Calculated properties

ωB97M-V/SMD//B3LYP-D4 with no outer waters and a literature proton hydration energy gives the acid–base equilibrium [Mn(C3H4N2)(H2O)5]²⁺ ⇌ H⁺ + [Mn(C3H4N2)(OH)(H2O)4]⁺ in aqueous medium (ligand, in any protonation state: pyrazole) (remark: this method missed its lab check; the method's mean absolute error on like measurements is 4.1 log units) an acid dissociation exponent at 25 °C of 8.8 and a ΔG°_rxn(25 °C) of 50.2 kJ mol⁻¹. DLPNO-CCSD(T)/CBS//B3LYP-D4 plus ωB97M-V/SMD solvation with no outer waters and a literature proton hydration energy gives the acid–base equilibrium [In(C2H4NO2)(H2O)4]²⁺ ⇌ H⁺ + [In(C2H4NO2)(OH)(H2O)3]⁺ in aqueous medium (ligand, in any protonation state: glycinate) (remark: the same calculation in ωB97M-V/SMD missed its lab check; the method's mean absolute error on like measurements is 4.4 log units) an acid dissociation exponent at 25 °C of 1.5. ωB97M-V/C-PCM//B3LYP-D4 with no outer waters and a literature proton hydration energy predicts that the aqueous equilibrium [Zn(NH3)3(H2O)3]²⁺ ⇌ [Zn(NH3)3(OH)]⁺ + 2 H2O + H⁺ (remark: the same calculation in ωB97M-V/SMD missed its lab check) has an acid dissociation exponent at 25 °C of 5.0. ωB97M-V/SMD//B3LYP-D4 with 12 explicit outer waters gives the acid dissociation [TaOCl(OH)3(H2O)]⁻ ⇌ [TaOCl(OH)4]²⁻ + H⁺ in aqueous solution (remark: this method missed its lab check; the method's mean absolute error on like measurements is 1.6 log units) an acid dissociation exponent at 25 °C of 5.6 and a ΔG°_rxn(25 °C) of 32.0 kJ mol⁻¹. r²SCAN-D4/SMD//B3LYP-D4 with no outer waters and a literature proton hydration energy predicts that [Cr(C2H3N3)(H2O)5]³⁺(aq) ⇌ [Cr(C2H3N3)(OH)(H2O)4]²⁺(aq) + H⁺(aq) (ligand, in any protonation state: 1,2,4-triazole) (remark: the same calculation in ωB97M-V/SMD missed its lab check; the method's mean absolute error on like measurements is 4.0 log units) has an acid dissociation exponent at 25 °C of -4.5. ωB97M-V/SMD//B3LYP-D4 with no outer waters and a literature proton hydration energy predicts that the aqueous-phase conversion of [La(OH)2(H2O)5]⁺ to [La(OH)3(H2O)4] with release of H⁺ (remark: this method missed its lab check; the method's mean absolute error on like measurements is 4.1 log units) has an acid dissociation exponent at 25 °C of 14.8 and a ΔG°_rxn(25 °C) of 84.4 kJ mol⁻¹. r²SCAN-D4/SMD//B3LYP-D4 with 12 explicit outer waters predicts that the aqueous-phase conversion of [Ru(OH)3(H2O)3]⁺ to [Ru(OH)4(H2O)2] with release of H⁺ (remark: the same calculation in ωB97M-V/SMD missed its lab check; the method's mean absolute error on like measurements is 2.6 log units) has an acid dissociation exponent at 25 °C of 0.7. LC-ωPBE-D3(BJ)/SMD//B3LYP-D4 with no outer waters and a literature proton hydration energy gives the formation of [Ge(HPO4)(OH)3]⁻ from aqueous [Ge(H2PO4)(OH)3(H2O)] with release of H2O and H⁺ (ligand, in any protonation state: phosphate) (remark: the same calculation in ωB97M-V/SMD missed its lab check; the method's mean absolute error on like measurements is 4.1 log units) an acid dissociation exponent at 25 °C of -0.5.